Simulation summary

At the r2SCAN level, SrCu2Ga5 (#71) shows an absorption of a small sphere in water (400 to 700 nm) of 11 μm²/μm³ and an absorption of a small sphere in water (700 to 1350 nm) of 3.6 μm²/μm³.

According to r2SCAN, WPt12Cu3 (#123) has an absorption of a small sphere in water (400 to 700 nm) of 12 μm²/μm³ and an absorption of a small sphere in water (700 to 1350 nm) of 2.5 μm²/μm³.

According to r2SCAN, ordered Hf0.5Zr0.5Pd2Ga (#187) has an absorption of a small sphere in water (400 to 700 nm) of 11 μm²/μm³ and an absorption of a small sphere in water (700 to 1350 nm) of 9.4 μm²/μm³.

According to r2SCAN, Zr2Rh3In (#164) has an absorption of a small sphere in water (400 to 700 nm) of 10 μm²/μm³ and an absorption of a small sphere in water (700 to 1350 nm) of 8.2 μm²/μm³.